crystal & space group & system & method & remark & result \\
\hline
surface reaction SiH$_{3}$CH$_{3}$(ads) → SiH$_{2}$CH$_{3}$(ads) + H(ads) on Co/Si-terminated CoSi(100) initially covered with PF$_{3}$ at 4.3 per nm² & - & supercell area of 1.17 nm² & optB88-vdW//rev-vdW-DF2 & not checked against measurements & reaction energy for separately adsorbed reactants and products 0.18 eV \\
silicon and titanium co-doped HfO$_{2}$, monoclinic P21/c polymorph, 3.12% and 3.12% of cation sites respectively & - & zero stress, one Hf$_{30}$SiTiO$_{64}$ special quasirandom structure (SQS) & r²SCAN & not checked against measurements & total energy difference with respect to the polar Pca2_1 polymorph -60.4 meV per formula unit \\
amorphous oxide with a metal composition of In:Ga:Zn = 1:3:6 & - & O atom (neighbours Ga at 1.90 Å (which has 4 O), Zn at 1.97 Å (4 O), Zn at 1.98 Å (4 O), Zn at 2.06 Å (3 O); 2.71 Å from the defect) at an O vacancy holding one H (charge +1; as H on metal; the missing O was bonded to 4 Zn; nearest metals Zn at 2.0 Å, Zn at 2.0 Å, Zn at 2.9 Å, Zn at 2.9 Å and Zn at 3.3 Å) & HSE06 ΔSCF on r2SCAN geometries & not checked against measurements; a learned potential made the glass; without the cell's charged background, about 0.2 eV higher per unit of positive charge & O 1s core-level shift (CLS) from the mean O binding energy in the pristine film 0.64 eV \\
amorphous oxide with a metal composition of In:Ga:Zn = 1:4:1 & - & Ga atom (bonded to 5 O; 2.78 Å from the defect) at interstitial H (charge +1; as a hydroxyl; nearest metals Ga at 2.4 Å, Ga at 2.4 Å, Zn at 2.4 Å, Ga at 2.8 Å and Zn at 3.1 Å) & HSE06 on r2SCAN geometries & such values missed their lab check; a learned potential made the glass; the sign means little, as η is near 1 & nuclear quadrupole coupling constant C_Q of ⁷¹Ga -11.1 MHz \\
third intermediate in the aqueous oxidation of the Cd-Se bond of Cd(OH)(H2O)2-SeH (a cluster model of CdSe) by Br2 & - & 3 further explicit waters, etchant at 1 mol/L, multistep oxidation; at this point: with the bond whole and no new group other than water on the metal after the oxidant has split & ωB97M-V/SMD//B3LYP-D4 & - & Cd-Se Wiberg bond order (bond to the leaving group) 0.14; IAO charge on the central Cd atom 1.53 e; IAO-derived partial atomic charge on the Se being displaced 0.12 e \\
HfO$_{2}$/SiO$_{2}$ on a (001)-oriented silicon substrate & - & Si atom (bonded to 4 O at 1.60 to 1.63 Å; 3.9 Å from the defect's centre; 1.7 Å into the amorphous SiO2 from the SiO2/HfO2 interface nearest the channel's upper face) at interstitial O (charge 0; 1.1 Å into the amorphous SiO2 from the Si/SiO2 interface at the channel's upper face) in a stack & r2SCAN ΔSCF on HSE06 geometries & atoms' shifts narrowly missed their lab check; one small model of the interface; atoms move off their sites; the frozen core made Si's shifts 12% too large in test molecules & Si 2p core-level shift (CLS) referenced to the same atom in the defect-free cell -0.05 eV \\
WC & P-6m2 & free-standing 3.03 nm thick (10-10) film, 24 atomic layers, unlike faces with the top one C-terminated, in a competing spin state with moments of up to 0.2 μB that sum to 0.26 μB & r²SCAN & magnetic here, unlike the bulk, perhaps spuriously; functionals differ widely on its moments & total energy per 24-atom cell referenced to the spin configuration whose moments reach 0.2 μB and add up to 0.11 μB 0.00 eV \\
hydroxylated α-cristobalite SiO$_{2}$(101) (single silanols, 4.9 OH/nm²) & - & O atom (in C3H9O4Si; bonded to O and Si) of the adsorbed product of the step O-SiMe2(OMe)* + O3 → O-SiMe(OMe)(OOOMe)* (earlier: SiMe2(OMe)2 binds at O-H and loses OMe as MeOH), adsorbed at an areal density of 0.61/nm² & r2SCAN ΔSCF on r2SCAN+rVV10 geometries & its lab check passed, but had no case like this; the product may have lower forms & O 1s core-level shift excluding final-state screening, relative to the same line of the substrate 1.39 eV \\